DFT results

Compound; Symmetry; Case; Theory; Remark; Result
Ru3TiO8; Cmmm; N-for-O substitution (site 3 of 3), 1 in 16; MACE-MPA-0 (machine-learned potential); -; ΔE_sub 2.34 eV
Sc2Ge2S5; P-3m1; -; LDA; -; "orientationally averaged effective hole mass (harmonic average) 0.604 m_e; modulus of rigidity (Hill average) 30.69 GPa; isotropic Young's modulus in the Voigt–Reuss–Hill (VRH) scheme 77.51 GPa; elastic constant C11 129.0 GPa; elastic constant C12 34.82 GPa"
Al3In2ScN6; P3m1; neutral O in an interstitial position, 36-atom cell, from the pure elements; PBE; doubtful: it includes the strain energy of another functional's geometry; defect formation enthalpy ΔHf -0.74 eV
Sn2GeSSe5; P1; neutral Cu in an interstitial position, 36-atom cell, from the pure elements; PBE+D3(BJ); -; defect formation enthalpy ΔHf -0.08 eV
cubic SrF2(111); -; 10.0 Å film; PBEsol; -; "mean NN distance 2.473 Å; separation of the film's two opposite outermost atomic planes 8.229 Å; min. internuclear distance 2.469 Å"
MoVN2; P-3m1; -; r2SCAN; -; average volume per atom 9.3 Å³ per atom
Ta2Si3C5; I-4m2; -; PBEsol; -; density of states within about 0.4 eV of the Fermi energy 0.397 states/eV per atom
NiFeSe2; P-3m1; -; PBE; -; θD^el 302.9 K
AgRhO2; P63/mmc; (10-10) surface, 13.2 Å film; PW91; -; ionisation energy 4.69 eV
MgLiH3(11-20); R3c; 9.9 Å film; PBE; -; electron affinity χ 2.36 eV
SnBa2O4(001); I4/mmm; 13.4 Å film; PBEsol; -; calculated band-gap energy 2.31 eV
CoPdSi; P-62m; Al substituting for Si (next to 6 Co and 3 Pd), 1 in 9; r2SCAN; doubtful; total magnetization of the cell 10.69 Bohr magnetons
Ga2InP3(11-20); P3m1; 5.9 Å film; PBE+D3(BJ); -; ionisation energy 5.19 eV
Tl2Ag2AsCl(100); Pmn21; 9.2 Å film; PBEsol; -; electron affinity χ 3.83 eV
ordered Sn0.25Si0.75(100); Pmn21; 8.1 Å film, hydrogen-capped; HSE06@PBE; -; electron affinity χ 3.27 eV
AlAg; P-6m2; -; MS2; -; density of states within about 0.4 eV of the Fermi energy 0.272 states/eV per atom
TiSiO4; Cmmm; Ta substituting for Ti, 1 in 4; PBEsol; doubtful: it includes the strain energy of another functional's geometry; ΔE_sub 0.77 eV
2H-WSSe; -; 2D sheet, 3 layers; PBE+D3(BJ); doubtful; electron affinity χ 3.29 eV
Mn2P2As3BrCl2; Cm; -; PBE; doubtful: it includes the strain energy of another functional's geometry; mixing enthalpy with respect to P31m Mn2P2As3Cl3 and P31m Mn2P2As3Br3 -0.160 meV per atom
CdGeSe2; R3m; 2D sheet, 2 layers; rev-vdW-DF2; doubtful; workfunction 5.99 eV
MnYAs2(100); P4/nmm; 3.9 Å film; PBE; -; workfunction 4.06 eV
FeRu2Co3Ni6; Cm; -; AM05; doubtful: it includes the strain energy of another functional's geometry; formation energy 0.08 eV per atom
Al2InAs3; P3m1; neutral interstitial In, 54-atom cell, from the pure elements; LDA; doubtful: it includes the strain energy of another functional's geometry; defect formation enthalpy ΔHf 3.00 eV
SrGaAl2Si; P-3m1; In substituting for Ga, 1 in 8; r2SCAN; -; ΔE_sub 0.37 eV